DFT results

r²SCAN+rVV10 run on germanium(II) telluride (space group Cmcm, No. 63) finished: in-plane effective electron mass m*e,∥ = 0.088 m_e, electron DOS mass mde = 0.43 m_e, effective density of states at the conduction band edge at 300 K = 7e+18 cm^-3, energy separation between the two lowest conduction bands = 0.20 eV, effective hole mass = 0.075 m_e, in-plane hole effective mass m*h,∥ = 0.050 m_e [observed: GeTe (R3m): hole mass = 0.3 m_e (2e+20 carriers per cm³, density-of-states)]
r²SCAN+rVV10 run on copper(II) tetracyanidoborate (space group C2/m, No. 12) finished: in-plane effective electron mass m*e,∥ = 12 m_e, electron DOS mass mde = 14 m_e, effective density of states at the conduction band edge at 300 K = 1.2e+21 cm^-3, energy offset of the next same-spin conduction band = 2.63 eV, E_CBM(opposite spin) − E_CBM = 2.67 eV, in-plane hole effective mass m*h,∥ = 38 m_e
r²SCAN+rVV10 run on AlFr2LiP2 (space group Ibam, No. 72) finished: in-plane effective electron mass m*e,∥ = 0.24 m_e, electron DOS mass mde = 0.27 m_e, effective density of states at the conduction band edge at 300 K = 3.5e+18 cm^-3, energy separation between the two lowest conduction bands = 0.05 eV, effective hole mass = 2.6 m_e, in-plane hole effective mass m*h,∥ = 1.7 m_e
r²SCAN+rVV10 run on FeGeOTe (space group Pbcm, No. 57) finished: in-plane effective electron mass m*e,∥ = 1.5 m_e, electron DOS mass mde = 3.6 m_e, effective density of states at the conduction band edge at 300 K = 1.7e+20 cm^-3, energy offset of the next same-spin conduction band = 0.11 eV, effective hole mass = 0.25 m_e, in-plane hole effective mass m*h,∥ = 0.18 m_e
r²SCAN+rVV10 run on IrO6Pt2 (space group C2/m, No. 12) finished: in-plane effective electron mass m*e,∥ = 2.5 m_e, electron DOS mass mde = 4.7 m_e, effective density of states at the conduction band edge at 300 K = 2.6e+20 cm^-3, energy offset of the next same-spin conduction band = 1.30 eV, effective hole mass = 2.6 m_e, in-plane hole effective mass m*h,∥ = 1.8 m_e
r²SCAN+U+rVV10 run on AgFeCl3 (space group C2/m) finished: in-plane effective electron mass m*e,∥ = 1.8 m_e, electron DOS mass mde = 5.5 m_e, effective density of states at the conduction band edge at 300 K = 3.2e+20 cm^-3, energy offset of the next same-spin conduction band = 0.10 eV, effective hole mass = 18 m_e, in-plane hole effective mass m*h,∥ = 12 m_e
r²SCAN+rVV10 run on Br2HoI (space group C2/m, No. 12) finished: in-plane effective electron mass m*e,∥ = 0.80 m_e, electron DOS mass mde = 0.91 m_e, effective density of states at the conduction band edge at 300 K = 2.2e+19 cm^-3, energy separation between the two lowest conduction bands = 0.37 eV, effective hole mass = 1.3 m_e, in-plane hole effective mass m*h,∥ = 1.7 m_e
r²SCAN+rVV10 run on NSbSe (space group P2_1/c, No. 14) finished: in-plane effective electron mass m*e,∥ = 0.54 m_e, electron DOS mass mde = 1.8 m_e, effective density of states at the conduction band edge at 300 K = 5.9e+19 cm^-3, energy separation between the two lowest conduction bands = 0.16 eV, effective hole mass = 0.53 m_e, in-plane hole effective mass m*h,∥ = 0.35 m_e
r²SCAN+rVV10 run on GeHTe (space group P-1, No. 2) finished: in-plane effective electron mass m*e,∥ = 0.094 m_e, electron DOS mass mde = 0.42 m_e, effective density of states at the conduction band edge at 300 K = 6.9e+18 cm^-3, energy separation between the two lowest conduction bands = 0.41 eV, effective hole mass = 0.33 m_e, in-plane hole effective mass m*h,∥ = 0.22 m_e
r²SCAN+rVV10 run on AtFHg (space group P-1, No. 2) finished: in-plane effective electron mass m*e,∥ = 0.19 m_e, electron DOS mass mde = 0.21 m_e, effective density of states at the conduction band edge at 300 K = 2.5e+18 cm^-3, energy separation between the two lowest conduction bands = 2.21 eV, effective hole mass = 1.0 m_e, in-plane hole effective mass m*h,∥ = 0.70 m_e
r²SCAN+rVV10 run on Al2GaTe3 (space group C2/m, No. 12) finished: in-plane effective electron mass m*e,∥ = 0.44 m_e, electron DOS mass mde = 1.1 m_e, effective density of states at the conduction band edge at 300 K = 2.8e+19 cm^-3, energy separation between the two lowest conduction bands = 0.00 eV, effective hole mass = 0.85 m_e, in-plane hole effective mass m*h,∥ = 1.1 m_e
r²SCAN+rVV10 run on C14H14Mn2N2O16P2 (space group P-1, No. 2) finished: in-plane effective electron mass m*e,∥ = 1.5 m_e, electron DOS mass mde = 3.2 m_e, effective density of states at the conduction band edge at 300 K = 1.4e+20 cm^-3, energy offset of the next same-spin conduction band = 0.03 eV, mh* (DOS) = 12 m_e, effective density of states in the valence band at 300 K = 1e+21 cm^-3